formula; symmetry; functional; result
bismuth chloride (BiCl3); Cmc21, #36; r2SCAN+D4; calculated energy gap 3.3 eV
Li2SrCaN2; P-4m2; DFT-r2SCAN; V/N 17 Å^3/atom
Mn2TiIrO6; R3, #146; r2SCAN+U; calculated energy gap 0.0 eV
Li2HgSn; Fm-3m, #225; DFT-r2SCAN; "crystal density 7.44 g/cm3; E_hull (compound itself excluded from the hull) 21 meV atom⁻¹; E_coh 2.06 eV per atom; density of states at the Fermi energy 0.30 per eV per atom"